First-principles data

Calculations on Cs2PuO2F4 in C2/m with r2SCAN+U yield a shortest Pu–O bond length of 1.77 Å, a shortest Pu–F bond length of 2.21 Å and a shortest Cs–F bond length of 3.05 Å.
With r²SCAN, we obtain for ScMg3Pd2 in Fd-3m an electronic DOS at the Fermi energy of 0.66 per eV per atom.
Calculations on BiAlS2 in P3m1, #156 with r2SCAN+rVV10 yield a ΔHf of -0.87 eV/atom.
Calculations on C14H18Cl2HgN2 in P-4b2, #117 with r2SCAN+rVV10 yield a me* in the ab plane of 1.6 m₀ and an electron m* (∥ c) of 2.3 m₀.
With r²SCAN, we obtain for V12GaAl3 in Pmmm a V-3d N(EF) per eV per V atom of 1.24, a Ga-4s N(EF) per eV per Ga atom of 0.025, a Ga-4p N(EF) per eV per Ga atom of 0.26 and an Al-3p N(EF) per eV per Al atom of 0.30.
Calculations on NiPdCuAl in F-43m, #216 with r²SCAN yield a mean Bader effective charge QB of Ni of -0.59 e, a mean Bader effective charge QB of Pd of -1.32 e, a mean Bader effective charge QB of Cu of 0.06 e and a mean Bader effective charge QB of Al of 1.86 e.
Calculations on CrCo3P4 in Pm, #6 with r²SCAN yield a plasma energy of 1.59 eV, an rms band velocity at the Fermi level of 2.00 ×10⁵ m/s, a ρ·λ of 43.6 ×10⁻¹⁶ Ω m², an ωp,min of 0.98 eV, a Drude plasma energy (maximum over directions) of 2.20 eV and a resistivity × MFP along the best axis of 24.6 ×10⁻¹⁶ Ω m².
Calculations on CuPS3 in C2/m, #12 with r2SCAN with spin–orbit coupling yield a valence-band spin splitting of 0.00 meV, a valence-band spin-splitting constant of 0.00 eV Å, a spin splitting of the conduction band of 0.00 meV and a SOC-induced spin-splitting parameter α (conduction band) of 0.00 eV Å.
Calculations on Pt6ZnGa in P4/mmm, #123 with r²SCAN yield a single-crystal elastic constant C11 of 314 GPa, a single-crystal elastic constant C12 of 201 GPa, a single-crystal elastic constant C13 of 200 GPa, a single-crystal elastic constant C33 of 313 GPa, a single-crystal elastic constant C44 of 102 GPa and a single-crystal elastic constant C66 of 102 GPa.
Calculations on ZnZr8N4 in I4/m, #87 with r²SCAN yield a bulk modulus B of 145 GPa.
Calculations on Ca3CuZn2 in Pnma, #62 with r²SCAN yield a ρλ along the worst axis of 33.3 ×10⁻¹⁶ Ω m².
With HSE06, we obtain for CaMoF6 in R-3 a calculated Eg^dir of 2.37 eV.
With r2SCAN with spin–orbit coupling, we obtain for RbAuTe2 in P4/mbm, #127 a valence-band spin splitting of 0.00 meV, a valence-band spin-splitting constant of 0.00 eV Å, a spin splitting of the conduction band of 0.00 meV and a SOC-induced spin-splitting parameter α (conduction band) of 0.00 eV Å.
With r²SCAN, we obtain for CaCu2O3 in Pmmn, #59 a single-crystal elastic constant C11 of 226 GPa, a single-crystal elastic constant C12 of 93.0 GPa, a single-crystal elastic constant C13 of 29.2 GPa, a single-crystal elastic constant C22 of 95.4 GPa, a single-crystal elastic constant C23 of 54.6 GPa and a single-crystal elastic constant C33 of 73.2 GPa.
With r²SCAN, we obtain for AgNiTe2 in R-3m, #166 a 400–700 nm absorption cross section per volume of a sphere in water in the small-particle limit of 24 μm²/μm³ and a 700–1350 nm absorption cross section per volume of a sphere in water in the small-particle limit of 5.7 μm²/μm³.
With r²SCAN, we obtain for the 121Sb Mössbauer spectrum of Pd9Ga2Sb in P4/mmm an isomer shift at Sb nuclei (InSb standard) of 0.29 mm/s, a signed quadrupole coupling constant (QCC) of Sb of -1.10 mm/s, an EFG tensor eigenvalue Vzz for Sb of 2.52 ×10²¹ V/m² and a Sb quadrupolar asymmetry parameter ηQ of 0.00.
With r2SCAN with spin–orbit coupling, we obtain for ordered AlSb0.5As0.5 in P-4m2, #115 a VB split-off energy of 0.51 eV, a valence-band spin splitting of 0.00 meV and a spin splitting of the conduction band of 0.00 meV.
With r²SCAN, we obtain for Y3NiAg in C2/m, #12 a magnetic moment per atom of 0.13 Bohr magnetons per atom.
Calculations on RbAgPaTe3 in P21/m, #11 with r2SCAN+rVV10 yield a calculated energy band gap of 0.71 eV.
With r²SCAN, we obtain for ordered Ba0.5Sr0.5Zn in P4/mmm, #123 a mean Bader effective charge QB of Ba of 1.01 e, a mean Bader effective charge QB of Sr of 1.25 e and a mean Bader effective charge QB of Zn of -1.13 e.
Calculations on Ca3SnCl2 in Immm, #71 with HSE06 yield a calculated energy band gap of 0.23 eV.
Calculations on NiPt8Ga2 in C2/m, #12 with r²SCAN yield a ΔHf of -0.29 eV/atom.
With r²SCAN, we obtain for CaLaIn in P63/mmc a n(In 5p) per atom summed over filled states of 2.7 and an occupied In 5p band centre relative to EF of -1.20 eV.
With r²SCAN, we obtain for LaFe3Ge2 in P63/mmc, #194 a μ0M of 0.79 T and a Fermi-level spin polarization of -15 %.
With r²SCAN, we obtain for Lu3GaSe2 in Immm, #71 a mean interband ε″ (800–2500 nm) of 18.
With r²SCAN, we obtain for Y4P3S in I4/mmm, #139 a shortest Y–P bond length of 2.78 Å and a shortest Y–S bond length of 2.82 Å.
With HSE06, we obtain for Na4SnSe4 in P-421c, #114 a calculated Eg^dir of 2.47 eV, a calculated band gap with SOC of 2.43 eV and a calculated minimum direct band gap with spin-orbit coupling of 2.43 eV. Experimentally, Na4SnSe4 (tetragonal) has a band gap of 2.17 eV (single crystal).
Calculations on RbCdSbBr6 in P312, #149 with r2SCAN with spin–orbit coupling yield a valence-band spin splitting of 35 meV and a spin splitting of the conduction band of 370 meV.
With r²SCAN, we obtain for Co2Ni7 in P-31m, #162 a volume dependence of the magnetic moment, ∂ln m/∂ln V of 0.55 and a hydrostatic bulk modulus of 222 GPa.
With r2SCAN+rVV10, we obtain for NaTlCd2Br6 in C2/c, #15 an EFG tensor eigenvalue Vzz for Na of -0.58 ×10²¹ V/m², a Na quadrupolar asymmetry parameter ηQ of 0.03, a magnitude of CQ(Na) of 1.45 MHz, a highest nuclear quadrupole resonance frequency of sodium of 0.725 MHz, an EFG tensor eigenvalue Vzz for Tl of -4.88 ×10²¹ V/m² and a Tl quadrupolar asymmetry parameter ηQ of 0.70.
With r2SCAN+rVV10, we obtain for SrIn2P2 in P63/mmc, #194 a single-crystal elastic constant C11 of 114 GPa, a single-crystal elastic constant C12 of 32.2 GPa, a single-crystal elastic constant C13 of 31.8 GPa, a single-crystal elastic constant C33 of 113 GPa and a single-crystal elastic constant C44 of 34.9 GPa.
Calculations on LiCaBiCl6 in P-31c, #163 with r2SCAN+rVV10 yield an effective mass of electrons of 2.30 m₀.